With PBE0-D3(BJ)//ωB97X-D3(BJ), we obtain for the gas-phase silylation Al(CH3CH(CH3)O)(CH3)2 + SiH4 → Al(SiH3)(CH3)2 + CH3CH(CH3)OH (remark: not checked against measurements; the saddle lies below the separated products) an activation enthalpy at 298 K (from separated reactants, singlet path) of 96.3 kJ/mol.